Calculated properties

the reaction AlH(acac)* → Al(acac)* + H* on Al/Ni-terminated NiAl(110), acac: acetylacetonate | rev-vdW-DF2 (remark: this method puts whole depositions too far uphill) | reaction energy E_rxn, non-interacting separate adsorbates -0.06 eV
the reaction HCl* → Cl* + H* on Mo(110) | rev-vdW-DF2 (remark: not checked against measurements) | reaction energy E_rxn, non-interacting separate adsorbates -2.49 eV
Si(110) surface with its remaining dangling bonds terminated by H, reaction CH3* + H* → CH4(g) (recombinative desorption) at two top atoms that surface each other across a trough (Si-CH3 and Si-H), 1.25 nm² slab cell | rev-vdW-DF2//r2SCAN+rVV10 (remark: not checked against measurements) | energy of reaction to the separated products 1.95 eV | reaction energy with products still adsorbed 1.84 eV | E_des (product) 0.10 eV
bare TiN(100) surface, reaction [CH3O]* + Mo(PhEt)2 → [CH3O]Mo(PhEt)* + PhEt (Mo(PhEt)2 = bis(ethylbenzene)molybdenum) at a full inhibitor layer of trimethoxy(propyl)silane (bound by Si(nPr)(OMe)3 → SiC5H13O2* + CH3O*; 1.7 per nm²), lateral cell area: 1.78 nm² | rev-vdW-DF2//r2SCAN+rVV10 (remark: not checked against measurements) | reaction energy with the products still adsorbed, referenced to the separated reactants 1.47 eV | E(separated products) − E(separated reactants) 0.48 eV
metal–ligand bond cleavage on Rh(211) (Rh(cyclo[C(CH2)CHCHCHCH])(chd)* → Rh(chd)* + cyclo[C(CH2)CHCHCHCH]*), chd: 1,3-cyclohexadiene | RPBE//rev-vdW-DF2 (remark: this method puts whole depositions too far uphill; a bond is so stretched that an adsorbate may be little more than its pieces) | reaction energy E_rxn, non-interacting separate adsorbates -0.81 eV
BCl2* dissociation to BCl* + Cl* at the (111) surface of nickel | RPBE//rev-vdW-DF2 (remark: not checked against measurements) | reaction energy E_rxn, non-interacting separate adsorbates -0.94 eV
the reaction CCOH* → CCO* + H* on Cu(111) | optB88-vdW//rev-vdW-DF2 (remark: not checked against measurements) | reaction energy E_rxn, non-interacting separate adsorbates -1.05 eV
surface reaction CH2C(CH2)CH2O(ads) + O(ads) → CH2C(CH2)CHO(ads) + OH(ads) on Ru(10-11) | RPBE//rev-vdW-DF2 (remark: not checked against measurements) | reaction energy E_rxn, non-interacting separate adsorbates 0.14 eV
cyclo[CH(SiI)CHCHCHCH](ads) → cyclo[CH(Si)CHCHCHCH](ads) + I(ads) over Si-terminated TaSi2 (10-12) | RPBE//rev-vdW-DF2 (remark: not checked against measurements; the surface itself rearranges) | reaction energy E_rxn, non-interacting separate adsorbates -0.54 eV
CH2CHCCH* decomposition to CH2CHCC* + H* over Mo/N-terminated β-Mo2N(001) | r2SCAN+rVV10//rev-vdW-DF2 (remark: not checked against measurements; the program warned about an electronic state) | reaction energy E_rxn, non-interacting separate adsorbates -0.04 eV
bare (110) face of tungsten, reaction Hf(MeCp)2Me(OMe) → C14H19HfO* + H* (by C-H scission; Hf(MeCp)2Me(OMe) = methoxo(methyl)bis(methylcyclopentadienyl)hafnium) at a full inhibitor layer of acetylacetone (enol) (bound by Hacac → C5H7O2* + ½ H2; 2.7 per nm²), lateral cell area: 1.48 nm² | optB88-vdW//r2SCAN+rVV10 (remark: not checked against measurements) | reaction energy with the products still adsorbed, referenced to the separated reactants 0.25 eV
reaction cyclo[C(CCH2)CCHCHCH]* → cyclo[CCCHCHCH]* + CH2C* on Si-terminated NiSi2(111) | RPBE//rev-vdW-DF2 (remark: not checked against measurements) | reaction energy E_rxn, non-interacting separate adsorbates 0.62 eV
amorphous Al2O3 with 7.2 OH/nm², reaction O-H* + SiMe2Cl2 → O-SiMe2Cl* + HCl (SiMe2Cl2 = dichlorodimethylsilane), lateral cell area: 1.11 nm² | optB88-vdW//r2SCAN+rVV10 (remark: not checked against measurements; one patch of a glass that a learned potential made; the slab has a lower form) | E(separated products) − E(separated reactants) -0.67 eV
Ir(C2H4)2–acac bond cleavage in Ir(C2H4)2(acac)*, leaving Ir(C2H4)2* and acac*, on Ir(111), acac: acetylacetonate | optB88-vdW//rev-vdW-DF2 (remark: this method puts whole depositions too far uphill) | reaction energy E_rxn, non-interacting separate adsorbates -0.42 eV
loss of one Cl atom from adsorbed SiCl3N(CH3)2 to the Co/Si-terminated CoSi2(110) surface, leaving SiCl2N(CH3)2* and Cl* | RPBE//rev-vdW-DF2 (remark: not checked against measurements) | reaction energy E_rxn, non-interacting separate adsorbates -0.54 eV
amorphous SiO2 with 4.1 OH/nm², reaction O-H* + RuCpEt(CO)2 → O-RuEt(CO)2* + CpH (RuCpEt(CO)2 = dicarbonyl(cyclopentadienyl)(ethyl)ruthenium) at a full inhibitor layer of (dimethylamino)trimethylsilane (bound by SiMe3(NMe2) + H* → SiC3H9* + C2H7N; 2.8 per nm²), lateral cell area: 1.45 nm² | r2SCAN+rVV10 (remark: not checked against measurements; one patch of a glass that a learned potential made; the separated products may be too high; the slab has a lower form) | E(separated products) − E(separated reactants) 2.63 eV
clean GaP(110), reaction Be (adatom) + Ga (top layer) → Be (top layer) + Ga (adatom) (an adatom's exchange into the top layer), 1.25 nm² cell | RPBE//r2SCAN+rVV10 (remark: not checked against measurements) | ΔE_rxn -0.93 eV
amorphous phase of Al2SiO5, reaction Si-O + H2O → Si-OH + H-O of one molecule with one Si-O bond, single typical site, bond length 1.66 Å, target Si coordination: 4 O, leaving O coordination: 1 Si and 2 Al, angles to the bond at O: 106°, 116° | rev-vdW-DF2 on r2SCAN+rVV10 geometries (remark: the same calculation in r2SCAN+rVV10 missed its lab check on reaction energies; a learned potential made the glass; other bonds change too; the search is unsure in glasses with a metal; the attacked bond doesn't fully break) | reaction energy ΔE referenced to the isolated molecule and the bare glass, negative if favorable 0.92 eV
SiICH3* → CH3* + SiI* on Si-terminated PtSi(011) (b < a < c) | RPBE//rev-vdW-DF2 (remark: not checked against measurements) | reaction energy E_rxn, non-interacting separate adsorbates -0.48 eV
reaction cyclo[CCCHCHCH]* → CCHCHCHC* on Ru/Si-terminated CsCl-type RuSi(110) | rev-vdW-DF2 (remark: not checked against measurements) | reaction energy E_rxn, non-interacting separate adsorbates -0.08 eV
SiBrCH3(a) → CH3(a) + SiBr(a) at the Si-terminated MoSi2(112) surface, tetragonal polymorph | rev-vdW-DF2 (remark: not checked against measurements; the surface itself rearranges) | reaction energy E_rxn, non-interacting separate adsorbates -0.13 eV
Cl atom transfer from adsorbed Nb(CH3)Cl2 to the Si-terminated NbSi2(10-12) surface, leaving Nb(CH3)Cl* | r2SCAN+rVV10//rev-vdW-DF2 (remark: this method puts whole depositions too far uphill; the surface itself rearranges) | reaction energy E_rxn, non-interacting separate adsorbates 0.04 eV
the reaction SiH2SiH2* → 2 SiH2* on Si-terminated tetragonal WSi2(112) | optB88-vdW//rev-vdW-DF2 (remark: not checked against measurements) | reaction energy E_rxn, non-interacting separate adsorbates -0.04 eV
clean (10-10) face of ZnO in the wurtzite structure, etch step COF2(g) → COF (on 1 O and 1 Zn) + F (on 2 Zn) (COF2 breaking its C-F bond), periodic slab with a lateral area of 1.34 nm² | RPBE//r2SCAN+rVV10 (remark: not checked against measurements) | reaction energy from separated reactants to product -1.59 eV
hydroxylated (-111) surface of monoclinic ZrO2, with 4.5 bridging OH groups per nm², reaction O-H* + MoO2Cl2 → O-MoO2Cl* + HCl at a full inhibitor layer of (dimethylamino)trimethylsilane (bound by SiMe3(NMe2) + H* → SiC3H9* + C2H7N; 3.0 per nm²), lateral cell area: 1.33 nm² | HSE06-D3(BJ)//r2SCAN+rVV10 (remark: not checked against measurements) | E(separated products) − E(separated reactants) 0.35 eV
amorphous TiO2 with 4.1 OH/nm², reaction O-H* + HfCp2Cl2 → O-Hf(C5H5)2Cl* + HCl (HfCp2Cl2 = dichlorobis(cyclopentadienyl)hafnium), lateral cell area: 1.46 nm² | r2SCAN+rVV10 (remark: not checked against measurements; one patch of a glass that a learned potential made) | reaction energy with the products still adsorbed, referenced to the separated reactants -1.04 eV | E(separated products) − E(separated reactants) -0.41 eV | overall reaction energy, separated reactants to separated products (annealed surface) -0.57 eV | byproduct desorption energy, E_des 0.63 eV
elementary step SiF* + H* → HF* + Si* on Mo5Si3(110) with Si termination | rev-vdW-DF2 (remark: not checked against measurements) | reaction energy E_rxn, non-interacting separate adsorbates 1.98 eV
hydroxylated (-111) surface of monoclinic HfO2, bearing 2.3 terminal and 2.3 bridging OH groups per square nanometre, reaction O-H* + SiH2(NEt2)2 → O-SiH2(NEt2)* + HNEt2 (first ligand exchange), 1.31 nm² slab cell | HSE06-D3(BJ)//r2SCAN+rVV10 (remark: not checked against measurements; the by-product is still bonded; the reference surface relaxed to a lower form) | E_rxn with the gaseous product still adsorbed, relative to the separated reactants -1.50 eV | E_des (product) 1.11 eV
loss of one H atom from adsorbed AlH(CH3)2Cl to the Al/Ir-terminated IrAl(110) surface, leaving Al(CH3)2Cl* and H* | RPBE//rev-vdW-DF2 (remark: this method puts whole depositions too far uphill; a bond is so stretched that an adsorbate may be little more than its pieces) | reaction energy E_rxn, non-interacting separate adsorbates -0.10 eV
amorphous Ta2O5 with 4.7 OH/nm², reaction O-H* + Si(nPr)(OMe)3 → O-Si(nPr)(OMe)2* + MeOH (Si(nPr)(OMe)3 = trimethoxy(propyl)silane), lateral cell area: 1.27 nm² | HSE06-D3(BJ)//r2SCAN+rVV10 (remark: not checked against measurements; one patch of a glass that a learned potential made; other bonds change too; the slab has a lower form) | reaction energy with the products still adsorbed, referenced to the separated reactants -2.09 eV | E(separated products) − E(separated reactants) -1.31 eV | byproduct desorption energy, E_des 0.78 eV
cyclo[CCHCHCHCH]* → cyclo[CCCHCHCH]* + H* on Ni/Si-terminated NiSi(111) | RPBE//rev-vdW-DF2 (remark: not checked against measurements) | reaction energy E_rxn, non-interacting separate adsorbates -0.54 eV
reaction H2* → 2 H* on Sc/Si-terminated ScSi(010) (axes c < a < b) | r2SCAN+rVV10//rev-vdW-DF2 (remark: not checked against measurements) | reaction energy E_rxn, non-interacting separate adsorbates -0.62 eV